Simulation summary

crystal; symmetry; case; theory; remark; result
rock-salt magnesium oxide; -; Mg-site Ag, lowest-energy structure taken separately for each charge; r²SCAN; "the supercell may bias an open shell's anisotropy; not checked against measurements"; "slope of the formation energy with tensile biaxial strain in the (001) plane (charge 0, minimum over orientations) -152 meV/%; slope of the formation energy with tensile biaxial strain in the (001) plane (charge 0, maximum over orientations) -41 meV/%; slope of the formation energy with tensile strain under uniaxial stress along [110] (charge 0, minimum over orientations) -72 meV/%; slope of the formation energy with tensile strain under uniaxial stress along [110] (charge 0, maximum over orientations) -20 meV/%"
IGZO (InGaZnO4); P2/m, no. 10; Ga-site Fe, chemically ordered cations, lowest-energy relaxed structure in each charge state; HSE06; "the supercell may bias an open shell's anisotropy; not checked against measurements"; "slope of the formation energy with tensile biaxial strain in the (001) plane (charge 0) -11 meV/%; slope of the formation energy with tensile strain under uniaxial stress along [100] (charge 0) 2 meV/%"
β-Si3N4; P63/m; Al on Si's site, in its lowest form at each charge; r²SCAN; "the supercell may bias an open shell's anisotropy; not checked against measurements"; "slope of the formation energy with tensile biaxial strain in the (001) plane (charge 0) -148 meV/%; slope of the formation energy with tensile strain under uniaxial stress along [100] (charge 0, minimum over orientations) -56 meV/%; slope of the formation energy with tensile strain under uniaxial stress along [100] (charge 0, maximum over orientations) -24 meV/%"
alpha-alumina; R-3c, no. 167; interstitial W atom, lowest-energy structure taken separately for each charge; HSE06; "the supercell may bias an open shell's anisotropy; not checked against measurements"; "slope of the formation energy with tensile biaxial strain in the (001) plane (charge +1, Fermi level at the valence band top) -397 meV/%; slope of the formation energy with tensile strain under uniaxial stress along [100] (charge +1, Fermi level at the valence band top, minimum over orientations) -153 meV/%; slope of the formation energy with tensile strain under uniaxial stress along [100] (charge +1, Fermi level at the valence band top, maximum over orientations) -130 meV/%"
m-hafnium oxide; -; interstitial H atom paired with Hf-site W, lowest-energy structure taken separately for each charge; r²SCAN; "the supercell may bias an open shell's anisotropy; not checked against measurements"; "slope of the formation energy with tensile biaxial strain in the (001) plane (charge -1, Fermi level at the valence band top) -84 meV/%; slope of the formation energy with tensile strain under uniaxial stress along [100] (charge -1, Fermi level at the valence band top) -81 meV/%"
hexagonal lanthanum oxide; P-3m1, no. 164; O vacancy paired with La-site Si, lowest-energy structure taken separately for each charge; HSE06; not checked against measurements; "slope of the formation energy with tensile biaxial strain in the (001) plane (charge +3, Fermi level at the valence band top) 243 meV/%; slope of the formation energy with tensile strain under uniaxial stress along [100] (charge +3, Fermi level at the valence band top, minimum over orientations) -33 meV/%; slope of the formation energy with tensile strain under uniaxial stress along [100] (charge +3, Fermi level at the valence band top, maximum over orientations) 82 meV/%"
HZO (HfZrO4); Pc, no. 7; Hf-site Pt, ordered phase of the alloy, minimum-energy defect configuration at each q; DD-r2SCAN; "the supercell may bias an open shell's anisotropy; not checked against measurements"; "slope of the formation energy with tensile biaxial strain in the (001) plane (charge -1, Fermi level at the valence band top) 22 meV/%; slope of the formation energy with tensile strain under uniaxial stress along [100] (charge -1, Fermi level at the valence band top) 7 meV/%"
cubic Y2O3; Ia-3; Ni on Y's site, in its lowest form at each charge; HSE06; "the supercell may bias an open shell's anisotropy; not checked against measurements"; "slope of the formation energy with tensile biaxial strain in the (001) plane (charge 0, minimum over orientations) 79 meV/%; slope of the formation energy with tensile biaxial strain in the (001) plane (charge 0, maximum over orientations) 155 meV/%; slope of the formation energy with tensile strain under uniaxial stress along [110] (charge 0, minimum over orientations) 10 meV/%; slope of the formation energy with tensile strain under uniaxial stress along [110] (charge 0, maximum over orientations) 114 meV/%"
zircon-type hafnium silicate; -; O vacancy paired with Si-site B, lowest-energy structure taken separately for each charge; HSE06; "the supercell may bias an open shell's anisotropy; not checked against measurements"; "slope of the formation energy with tensile biaxial strain in the (001) plane (charge 0) 64 meV/%; slope of the formation energy with tensile strain under uniaxial stress along [100] (charge 0, minimum over orientations) 16 meV/%; slope of the formation energy with tensile strain under uniaxial stress along [100] (charge 0, maximum over orientations) 45 meV/%"
beta-Ga2O3; C2/m; Os on Ga's site, in its lowest form at each charge; DD-r2SCAN; "the supercell may bias an open shell's anisotropy; not checked against measurements"; "slope of the formation energy with tensile biaxial strain in the (001) plane (charge +2, Fermi level at the valence band top) -41 meV/%; slope of the formation energy with tensile strain under uniaxial stress along [100] (charge +2, Fermi level at the valence band top) 10 meV/%"
quartz (silica); P3221, no. 154; Si-site Al, lowest-energy structure taken separately for each charge; DD-r2SCAN; "the supercell may bias an open shell's anisotropy; not checked against measurements"; "slope of the formation energy with tensile biaxial strain in the (001) plane (charge 0) -42 meV/%; slope of the formation energy with tensile strain under uniaxial stress along [100] (charge 0, minimum over orientations) -26 meV/%; slope of the formation energy with tensile strain under uniaxial stress along [100] (charge 0, maximum over orientations) -4 meV/%"
monoclinic zirconia; P21/c, no. 14; Zr-site Nb, lowest-energy structure taken separately for each charge; HSE06; "the supercell may bias an open shell's anisotropy; not checked against measurements"; "slope of the formation energy with tensile biaxial strain in the (001) plane (charge 0) 47 meV/%; slope of the formation energy with tensile strain under uniaxial stress along [100] (charge 0) 12 meV/%"